- α-selenium dioxide: G0W0 with the Bethe-Salpeter equation (from r2SCAN) lowest direct excitonic transition energy from G₀W₀ and the Bethe–Salpeter equation 5.08 eV, calculated exciton binding energy Eb accounted for in the optical band gap 1.02 eV
- Li2BeSiO4 (Pc): G0W0 with the Bethe-Salpeter equation (from r2SCAN) lowest direct excitonic transition energy from G₀W₀ and the Bethe–Salpeter equation 8.94 eV, calculated exciton binding energy Eb accounted for in the optical band gap 1.12 eV
- Te2O3F2 (P-1): G0W0 with the Bethe-Salpeter equation (from r2SCAN) lowest direct excitonic transition energy from G₀W₀ and the Bethe–Salpeter equation 4.86 eV, calculated exciton binding energy Eb accounted for in the optical band gap 0.68 eV
- spinel zinc gallate: G0W0 with the Bethe-Salpeter equation (from r2SCAN) lowest direct excitonic transition energy from G₀W₀ and the Bethe–Salpeter equation 5.00 eV, calculated exciton binding energy Eb accounted for in the optical band gap 0.23 eV
- monoclinic InB₃O₆ (C2): G0W0 with the Bethe-Salpeter equation (from r2SCAN) lowest direct excitonic transition energy from G₀W₀ and the Bethe–Salpeter equation 6.20 eV, calculated exciton binding energy Eb accounted for in the optical band gap 0.90 eV
- lithium niobate-type magnesium metagermanate: G0W0 with the Bethe-Salpeter equation (from r2SCAN) lowest direct excitonic transition energy from G₀W₀ and the Bethe–Salpeter equation 5.22 eV, calculated exciton binding energy Eb accounted for in the optical band gap 0.34 eV
- Ruddlesden-Popper Ba2ZrO4 (I4/mmm): G0W0 with the Bethe-Salpeter equation (from r2SCAN) lowest direct excitonic transition energy from G₀W₀ and the Bethe–Salpeter equation 4.91 eV, calculated exciton binding energy Eb accounted for in the optical band gap 0.46 eV
- monoclinic RhAgS₂ (P2₁/m): G0W0 with the Wannier-Mott model (from r2SCAN) (remark: with the binding by the Wannier-Mott model) lowest direct excitonic transition energy from G₀W₀ and the Bethe–Salpeter equation 1.56 eV